| formula | case | theory | remark | result |
|---|---|---|---|---|
| bare tungsten(110) | reaction APTES → Si(OEt)2(C3H8N)* + OEt* (APTES = (3-aminopropyl)triethoxysilane), cell footprint 1.13 nm² | rev-vdW-DF2//r²SCAN+rVV10 | r2SCAN+rVV10 missed its lab check on barriers | ETS − E(separated reactants) -2.60 eV; largest barrier from a minimum on the path itself 0.17 eV |
| OH-terminated amorphous HfO2 (6.7 OH nm⁻²) | reaction Zr(NMe2)4 → ZrC8H24N4(H)* (in which the surface's O-H bond parts, with what it took from the surface in brackets; Zr(NMe2)4 = tetrakis(dimethylamido)zirconium), cell footprint 1.19 nm² | ωB97M-V//r²SCAN+rVV10 | r2SCAN+rVV10 missed its lab check on barriers; from a constrained structure, not a true saddle; one patch of a glass that a learned potential made | ETS − E(separated reactants) -2.60 eV |
| OH-terminated amorphous Al2O3 (7.2 OH nm⁻²) | reaction WF6 → WF5* + F* at a full inhibitor layer of bis(dimethylamino)dimethylsilane (bound by SiMe2(NMe2)2 + H* → SiC4H12N* + C2H7N; 1.8 per nm²), cell footprint 1.11 nm² | rev-vdW-DF2//r²SCAN+rVV10 | not checked against measurements; from a constrained structure, not a true saddle; one patch of a glass that a learned potential made; other bonds change too; the slab has a lower form; the top may be a constrained point on the way into the layer | ETS − E(separated reactants) -0.04 eV; ETS(inhibited) − ETS(uninhibited), each at its best site 1.06 eV |
| OH-terminated amorphous SiO2 (4.1 OH nm⁻²) | reaction O-H* + Mo(cht)(CO)3 → O-Mo(CO)3(cht·H)* (Mo(cht)(CO)3 = tricarbonyl(cycloheptatriene)molybdenum) at a full inhibitor layer of acetic acid (bound by AcOH + OH* → C2H3O2* + H2O; 3.4 per nm²), less one molecule per cell,, cell footprint 1.45 nm² | optB88-vdW//r²SCAN+rVV10 | not checked against measurements; one patch of a glass that a learned potential made; the slab has a lower form | ETS − E(separated reactants) 0.15 eV; reaction barrier from the adsorbed state 1.15 eV; ETS(inhibited) − ETS(uninhibited), each at its best site 0.40 eV; ΔEr for forming the adsorbed products from the non-interacting reactants -0.70 eV |
| bare ruthenium(0001) | reaction Hf(OtBu)4 → Hf(OtBu)3* + OtBu* (Hf(OtBu)4 = tetrakis(tert-butoxo)hafnium) at a full inhibitor layer of butanethiol (bound by BuSH → C4H9S* + ½ H2; 5.7 per nm²), cell footprint 1.57 nm² | optB88-vdW//r²SCAN+rVV10 | not checked against measurements; a surface atom is drawn up, over an unknown barrier; from a constrained structure, not a true saddle | ETS − E(separated reactants) 8.36 eV; reaction barrier from the adsorbed state 9.44 eV; ETS(inhibited) − ETS(uninhibited), each at its best site 10.29 eV |
| amorphous Si3N4 surface with 4.3 NH2 nm⁻² and 4.3 NH nm⁻² | reaction N-H* + HfCl4 → N-HfCl3* + HCl at a full inhibitor layer of benzoic acid (bound by PhCOOH + NH2* → C7H5O2* + NH3; 4.3 per nm²), cell footprint 1.16 nm² | HSE06-D3(BJ)//r²SCAN+rVV10 | not checked against measurements; from a constrained structure, not a true saddle; its edge-sharing tetrahedra may be unusually reactive; one patch of a glass that a learned potential made; the slab has a lower form | ETS − E(separated reactants) 2.79 eV; reaction barrier from the adsorbed state 3.30 eV; ETS(inhibited) − ETS(uninhibited), each at its best site 4.29 eV |